r²SCAN shifted to the HSE06 gap run on potassium iridium oxide K4IrO5 in I4, #79 finished: refractive index at 589 nm (across c) = 2.20, refractive index at 589 nm (along c) = 1.86
DFT-r2SCAN run on yttrium zinc germanide YZnGe in P63/mmc, #194 finished: mean Bader charge (Y) = 1.67 e, mean Bader charge (Zn) = -0.36 e, mean Bader charge (Ge) = -1.31 e
r²SCAN+rVV10 run on Pt2PTe2 in P63/mmc, #194 finished: nearest neighbours (Pt–P) = 2.62 Å, nearest neighbours (Pt–Te) = 2.64 Å
DFT-r2SCAN run on intermetallic ScPd3Sn2 in Cmmm, #65 finished: electrons per atom (filled shells, Sn 5p) = 2.7, band centre from the Fermi level (filled shells, Sn 5p) = -3.72 eV
DFT-r2SCAN run on intermetallic Zr2Pd3Pt3 in Pmmm, #47 finished: elastic constant (C11) = 318 GPa, elastic constant (C12) = 153 GPa, elastic constant (C13) = 171 GPa, elastic constant (C22) = 317 GPa, elastic constant (C23) = 160 GPa, elastic constant (C33) = 319 GPa
DFT-r2SCAN run on CuSnAsSe3 in P21/m, #11 finished: field gradient Vzz (As) = -6.75 ×10²¹ V/m², field gradient's asymmetry (As) = 0.09, quadrupole coupling size (As) = 50.8 MHz, highest NQR line (As) = 25.4 MHz
r²SCAN+rVV10 run on thallium osmium bromide Tl5Os2Br12 in P-1, #2 finished: formation energy = -0.53 eV per atom
r²SCAN+rVV10 run on lead titanium oxide Pb15TiO17 in Pmm2, #25 finished: mean electron effective mass = 0.55 electron masses